DFT results

When a substitutional Mn impurity at the B site in cubic boron nitride (charge +1, spin 1/2, about D2d symmetry, nucleus: B with 4 N at 1.56 to 1.57 Å, 3.62 Å from the atom with the most spin, mean of 4 alike) is calculated with PBEsol on HSE06 geometries (remark: not a gapped ground state in this method), the a_iso(¹¹B) is 0.15 MHz, the ¹¹B anisotropic hyperfine constant b (A∥ = a + 2b) is 0.57 MHz, the nuclear quadrupole coupling constant of ¹¹B is -0.10 MHz and the ∫(ρ↑ − ρ↓) dV over the atom's Voronoi cell is 0.000 electrons.